Calculated properties

According to RPBE ΔSCF on r²SCAN+rVV10 geometries, a surface Ti atom (bonded to 8 Si, and to Cl of the adsorbate; 0.1 Å above the adsorbate-free surface's top heavy atom; one of 4 alike) beside reacted GeCl4 (split into Ge (on Si) and 4 × Cl (on Ti)) on clean C54-TiSi₂(001) (adsorbate coverage of 0.64 per nm²) (remark: its lab check passed, but had no case like this; the thin slab distorts; the surface is metastable, as it has a lower form; its calibration, in a metal, may not carry over; other products may be lower) has a Ti 2p3/2 binding energy (referenced to the Fermi level, calibrated to one measured line) of 454.21 eV.
At the PBEsol ΔSCF on r²SCAN+rVV10 geometries level, a surface Ti atom (bonded to 5 O, and to N of the adsorbate; 1.5 Å below the adsorbate-free surface's top heavy atom) beside intact adsorbed pyridine on hydroxylated anatase TiO₂(001) slab with 4.7 terminally bound OH per nm² of surface (adsorbate coverage of 0.78 per nm²) (remark: the real surface's full reconstruction is left out; its calibration, in a metal, may not carry over; less sure for a transition metal in a compound) shows a binding energy Eb of the titanium 2p3/2 level with respect to the vacuum level of the surface without adsorbates (calibrated to one measured line) of 462.98 eV.
At the RPBE ΔSCF on r²SCAN+rVV10 geometries level, a surface Ti atom (bonded to 5 N, and to C of the adsorbate; 0.1 Å below the adsorbate-free surface's top heavy atom; one of 4 alike) beside reacted CF (split into C (on N and Ti) and F (on Ti)) on bare TiN(100) (coverage 0.86 per nm²) (remark: its lab check passed, but had no case like this; its calibration, in a metal, may not carry over; other products may be lower) shows a Ti 2p3/2 binding energy (referenced to the Fermi level, calibrated to one measured line) of 454.87 eV.